{"formula": "orthorhombic CuPdCo6", "sg": "#25", "xc": "PBEsol+DMFT", "calculated band gap E_g [eV]": 0.00}
{"formula": "monoclinic Mg6STeSe4", "sg": "#12", "xc": "optPBE-vdW", "calculated band gap E_g [eV]": 1.52}
{"formula": "rhombohedral Zn2Hg2CdS5", "sg": "#160", "case": "at 8 GPa", "xc": "r2SCAN-L", "calculated band gap E_g [eV]": 0.69}
{"formula": "monoclinic NiNb2Sb", "sg": "#11", "xc": "HISS", "calculated band gap E_g [eV]": 0.00}
{"formula": "orthorhombic LiYBaSSe2", "sg": "#63", "case": "on the lattice of BaScLiSSe2", "xc": "DFT (r2SCAN)", "calculated band gap E_g [eV]": 1.75}
{"formula": "orthorhombic ZrAu2K2Te4", "sg": "#21", "xc": "r2SCANh", "calculated band gap E_g [eV]": 1.17}
{"formula": "rhombohedral COS", "sg": "#160", "xc": "HSE06+D3", "calculated band gap E_g [eV]": 6.18}
{"formula": "monoclinic Mn2CoFe3", "sg": "#12", "case": "+0.8% biaxial strain in the (001) plane", "xc": "DFT-PBEsol", "remark": "doubtful", "calculated band gap E_g [eV]": 0.00}
{"formula": "cubic perovskite NbBaO3", "sg": "#221", "case": "-2% biaxial strain in the (110) plane", "xc": "DFT (LDA)", "calculated band gap E_g [eV]": 0.00}
{"formula": "trigonal W2HfSe8", "sg": "#164", "xc": "rev-vdW-DF2", "calculated band gap E_g [eV]": 0.39}
{"formula": "cubic InCo7", "sg": "#225", "case": "at 5 GPa", "xc": "DFT (r2SCAN)", "calculated band gap E_g [eV]": 0.00}
{"formula": "C20H14N2S6", "sg": "P21/c", "case": "at 1.5 GPa", "xc": "DD-RSH-CAM", "calculated band gap E_g [eV]": 2.16}
{"formula": "orthorhombic Al3InAs3Sb", "sg": "#38", "xc": "hybrid DFT (HSE06)", "calculated band gap E_g [eV]": 1.27}
{"formula": "monoclinic AlMg2NaSeS3", "sg": "#8", "case": "-1% biaxial strain in the (010) plane", "xc": "hybrid DFT (HSE06)", "calculated band gap E_g [eV]": 4.16}
{"formula": "rhombohedral ZnHg3STe3", "sg": "#160", "case": "+3.6% shear strain between [11-20] and [0001]", "xc": "hybrid DFT (HSE06)", "calculated band gap E_g [eV]": 0.52}
{"formula": "monoclinic C2H3AuClN", "sg": "#11", "case": "at 1.5 GPa", "xc": "HSE06+D3(BJ)", "calculated band gap E_g [eV]": 4.18}